According to HSE06 hybrid DFT, the neutral Sn(Si) defect (site 3 of 4) in ordered Sn0.0625Si0.4375Ge0.5 (Amm2) (48-atom supercell) has a calculated widest band gap in the vicinity of the Fermi level of 0.983 eV and a calculated energy gap between occupied and unoccupied states of 0.983 eV.

According to HSE06 hybrid DFT, the Se(O) defect (4-fold site) in hexagonal gadolinium(III) oxide (P-3m1) (1 in every 18 substituted) has a calculated widest band gap in the vicinity of the Fermi level of 4.164 eV, a calculated energy gap between occupied and unoccupied states of 4.164 eV, a net spin magnetisation per cell of 84 μB and a maximum local spin moment of 6.948 μB. In experiments on undoped Gd2O3 (Ia-3), the band gap is 5.2 eV.

According to HSEsol, lithium copper chloride (Li4CuCl5) (R3m) has a calculated widest band gap in the vicinity of the Fermi level of 3.575 eV and a calculated energy gap between occupied and unoccupied states of 3.575 eV.

At the GFN1-xTB (tight binding) level, Ge1 Si5 (R3) shows a calculated widest band gap in the vicinity of the Fermi level of 0.414 eV and a calculated energy gap between occupied and unoccupied states of 0.414 eV.

At the HSE06 hybrid DFT level, the neutral V(Y) defect (site 1 of 2) in ordered YIn0.5Al0.5N2 (Pm) (32-atom supercell) (remark: doubtful) shows a calculated widest band gap in the vicinity of the Fermi level of 0.802 eV.

At the HSE06 hybrid DFT level, Cu2 Mg1 S1 Se3 Si1 (Cm) shows a calculated widest band gap in the vicinity of the Fermi level of 2.243 eV and a calculated energy gap between occupied and unoccupied states of 2.243 eV.

According to evGW@r²SCAN, ordered In0.125Ga0.375Al0.5As (C2) has a calculated widest band gap in the vicinity of the Fermi level of 1.585 eV and a calculated energy gap between occupied and unoccupied states of 1.585 eV.

At the r²SCAN+rVV10 level, the Se(Te) defect (site 4 of 4) in niobium molybdenum rhenium telluride (NbMo2ReTe8) (Pmm2) (1 in every 32 substituted) shows a calculated widest band gap in the vicinity of the Fermi level of 0.672 eV and a calculated energy gap between occupied and unoccupied states of 0.672 eV.

At the B3PW91 level, orthorhombic zinc germanium dinitride shows a calculated widest band gap in the vicinity of the Fermi level of 3.586 eV and a calculated energy gap between occupied and unoccupied states of 3.586 eV. When it is measured, the band gap is 3.2 eV.

At the HSE06 hybrid DFT level, the neutral V(Cs) defect in C6 Cs2 Fe1 N6 Ni1 (Fm-3m) (32-atom supercell) shows a calculated widest band gap in the vicinity of the Fermi level of 3.877 eV, a calculated energy gap between occupied and unoccupied states of 0.000 eV, a net spin magnetisation per cell of 5 μB and a maximum local spin moment of 1.757 μB.

According to r²SCAN+rVV10, the Cl(S) defect (site 6 of 7) in ordered W0.75Mo0.25S1.75Se0.25 (Pm) (1 in every 28 substituted) has a calculated widest band gap in the vicinity of the Fermi level of 0.975 eV and a calculated energy gap between occupied and unoccupied states of 0.000 eV.

At the r²SCAN+rVV10 level, ScGe2TaO8 (I-4) shows a calculated widest band gap in the vicinity of the Fermi level of 4.106 eV and a calculated energy gap between occupied and unoccupied states of 4.106 eV.

At the HLE16 level, Hf3 S2 Se2 Te2 (C2) shows a calculated widest band gap in the vicinity of the Fermi level of 0.607 eV and a calculated energy gap between occupied and unoccupied states of 0.607 eV.

According to SCAN+rVV10, wurtzite ZnSe (P63mc) has a calculated widest band gap in the vicinity of the Fermi level of 1.790 eV and a calculated energy gap between occupied and unoccupied states of 1.790 eV. In the lab, it shows a band gap of 2.8 eV (wurtzite, 300 K, direct).

At the r2SCAN meta-GGA level, a neutral Cs interstitial in Cs2Cu3HfF12 (R-3m) (36-atom cell) (remark: not the ground state) shows a calculated widest band gap in the vicinity of the Fermi level of 1.795 eV and a calculated energy gap between occupied and unoccupied states of 0.000 eV.

According to rVV10, AgC6F5 (Cmcm) has a calculated widest band gap in the vicinity of the Fermi level of 2.784 eV and a calculated energy gap between occupied and unoccupied states of 2.784 eV.